Computed values

r²SCAN gives Y2Ni3Rh in #166 a ⟨ε_2^inter⟩ (800–2500 nm) of 46.
r²SCAN predicts that Mg5In4 in #139 has an In-5s N(E_F) per eV per In atom of 0.12 and an In-5p N(E_F) per eV per In atom of 0.46.
r2SCAN+U predicts that MgZnNiMnTi4O12 in #1 has an effective mass m_n* for electrons 11° away from the a axis of 7.2 m0, an electron m* at 13° relative to the c axis of 13 m0 and an effective electron mass at 7° to the b* axis of 33 m0.
r²SCAN predicts that KLiHfO3 in #63 has a formation energy of -2.84 eV atom⁻¹.
r²SCAN predicts that MgMn10N8 in C2/m has a manganese 3d occupation number per atom of 5.3, an occupied Mn 3d band center relative to the Fermi level of -3.69 eV, a nitrogen 2p occupation number per atom of 4.4 and an occupied N 2p band center relative to the Fermi level of -5.30 eV.
r2SCAN+rVV10 shifted to the HSE06 gap gives C4H14N2O7S2Zn in #2 a static refractive index n(0) of 1.65, an optical dielectric constant of 2.72, a 589 nm refractive index of 1.67, a long-wavelength birefringence of 0.032, a Δn(589 nm) of 0.034 and an Abbe value of 56.
r2SCAN+rVV10 gives the 121Sb Mössbauer resonance in Sr2PdAuSb2 in #187 a site-averaged isomer shift δ_IS (rel. to InSb) of 1.58 mm/s.
r²SCAN predicts that La2CuZn4Si3 in P-4m2 has a real relative permittivity (n² − k²) at 633 nm of 5.0 and an imaginary part of the dielectric function at 633 nm of 24.
r²SCAN gives CuMgScS3 in #11 a copper 3d occupation number per atom of 9.7, an occupied Cu 3d band centre relative to the VBM of -2.64 eV, a scandium 3d occupation number per atom of 1.7, a sulfur 3p occupation number per atom of 5.0 and an occupied S 3p band centre relative to the VBM of -3.60 eV.
r²SCAN predicts that calcium tetraboride (CaB4) in #127 has a Ca-3d N(E_F) per eV per Ca atom of 0.19 and a B-2p N(E_F) per eV per B atom of 0.11.
r2SCAN+rVV10 predicts that Fr2KCu2Cl6 in #12 has a site-resolved magnetic moment (Cu) of 0.34 Bohr magnetons.
r²SCAN predicts that CaAg2In in #225 has a Ca-3d N(E_F) per eV per Ca atom of 0.48, an Ag-4d N(E_F) per eV per Ag atom of 0.053, an In-5s N(E_F) per eV per In atom of 0.038 and an In-5p N(E_F) per eV per In atom of 0.74.
r²SCAN gives CoIr3 in Pmmm a net magnetization of 0.00 μ_B/atom.
r²SCAN gives CuMnFeTe4 in P4122 a bulk elastic modulus of 56 GPa.
r2SCAN+rVV10 predicts that Ag6CdTe4 in #121 has an imaginary part of the dielectric constant due to interband transitions at 0.5 eV of 3.9, an imaginary part of the dielectric constant due to interband transitions at 0.75 eV of 3.0, an imaginary part of the dielectric constant due to interband transitions at 1 eV of 2.8, an imaginary part of the dielectric constant due to interband transitions at 1.25 eV of 3.5, an imaginary part of the dielectric constant due to interband transitions at 1.5 eV of 5.4 and an imaginary part of the dielectric constant due to interband transitions at 2 eV of 10.
r²SCAN gives Y6Pt2Sn in #71 a real relative permittivity (n² − k²) at 633 nm of -2.6 and an imaginary part of the dielectric function at 633 nm of 16.
r²SCAN predicts that Zr2CoIrAs2 in Pm has a Bader volume averaged over Zr sites of 13.9 Å³, a Bader volume averaged over Co sites of 14.5 Å³, a Bader volume averaged over Ir sites of 22.0 Å³ and a Bader volume averaged over As sites of 21.1 Å³.
r²SCAN gives CsZnPO4 in Pnma an absolute value of the nuclear quadrupole coupling constant of zinc of 5.88 MHz, a highest-frequency Zn NQR line of 1.75 MHz, a phosphorus electric field gradient (V_zz) of 0.40 ×10²¹ V/m² and a η_Q(P) of 0.29.
r2SCAN+rVV10 gives Zr3VSe8 in #12 a nearest-neighbour V–Se distance of 2.57 Å and a nearest-neighbour Zr–Se distance of 2.68 Å.
r²SCAN predicts that LaMnNi4 in #65 has an atomic volume of 14.8 Å³ per atom.
r²SCAN predicts that Zr3Ni in #63 has a 400–700 nm absorption cross section per volume of a sphere in water in the small-particle limit of 14 μm²/μm³ and a 700–1350 nm absorption cross section per volume of a sphere in water in the small-particle limit of 3.7 μm²/μm³.
r²SCAN predicts that LaPdPt3B in P6/mmm (remark: metallic, and in good metals electrons carry most of the heat) has a Pugh's ratio B/G of 2.58, a speed of longitudinal sound waves of 4.37 km/s, a v_t of 2.21 km/s, a mean sound speed of 2.48 km/s, a characteristic Debye temperature Θ of 288 K and a glass limit of κ_lat of 0.75 W m⁻¹ K⁻¹.
r²SCAN gives Ag5(AsO4)Se in #129 a Bader volume averaged over Ag sites of 19.4 Å³, a Bader volume averaged over As sites of 7.4 Å³, a Bader volume averaged over O sites of 13.0 Å³ and a Bader volume averaged over Se sites of 23.3 Å³.
r²SCAN predicts that Y2Ir2Ag in #71 has a nearest-neighbour Ir–Ir distance of 2.49 Å, a nearest-neighbour Ir–Ag distance of 2.77 Å and a nearest-neighbour Y–Ir distance of 2.87 Å.
r²SCAN gives Zr3Ni4 in #148 an intraband plasma frequency of 2.57 eV, a Fermi velocity v_F (rms) of 2.64 ×10⁵ m/s, a λ × ρ_0 of 20.7 ×10⁻¹⁶ Ω m², a ħω_p,min of 2.29 eV, a ħω_p (max) of 3.06 eV and a ρ_0λ along the best axis of 14.9 ×10⁻¹⁶ Ω m².
r²SCAN gives ScHf2Fe4Si4 in C2/m a shear elastic modulus of 101 GPa, a Young's modulus of 247 GPa, a negative ratio of transverse to axial strain of 0.22, a crystal density of 7.63 g/cm^3, a hydrostatic bulk modulus of 146 GPa and a universal elastic anisotropy (A_U) of 0.15.
r²SCAN predicts that SmZnSn in #194 has a shear elastic modulus of 49.3 GPa, a Young's modulus of 119 GPa, a negative ratio of transverse to axial strain of 0.21, a crystal density of 7.72 g/cm^3, a hydrostatic bulk modulus of 66.8 GPa and a universal elastic anisotropy (A_U) of 0.50.
r²SCAN gives MgZrZn17 in #160 a nearest-neighbour Zn–Zn distance of 2.48 Å, a nearest-neighbour Mg–Zn distance of 2.90 Å and a nearest-neighbour Zr–Zn distance of 3.02 Å.
r2SCAN+rVV10 gives Y6GeAs2Te3 in #12 a D(E_F) with spin-orbit interaction of 0.33 per eV per atom.
r²SCAN gives Hf6Rh7Ga16 in #225 a real relative permittivity (n² − k²) at 633 nm of 10 and an imaginary part of the dielectric function at 633 nm of 20.
r²SCAN gives La2NiPdGe2 in #187 an imaginary part of the dielectric constant due to interband transitions at 0.5 eV of 37, an imaginary part of the dielectric constant due to interband transitions at 0.75 eV of 48, an imaginary part of the dielectric constant due to interband transitions at 1 eV of 37, an imaginary part of the dielectric constant due to interband transitions at 1.25 eV of 22, an imaginary part of the dielectric constant due to interband transitions at 1.5 eV of 20 and an imaginary part of the dielectric constant due to interband transitions at 2 eV of 9.1.
r²SCAN gives ScIr4Zn8 in #139 a formation energy of -0.35 eV atom⁻¹.